Calculated properties

compound, symmetry, system, theory, remark, formation energy [eV]
CuIn2Se3Cl, "P1, #1", "neutral chlorine vacancy, 35-atom cell, from the pure elements", LDA, doubtful: it includes the strain energy of another functional's geometry, 3.13
elpasolite Cs2NaSbCl6, -, "neutral interstitial lithium, 30-atom cell, from the pure elements", r2SCAN, -, -0.61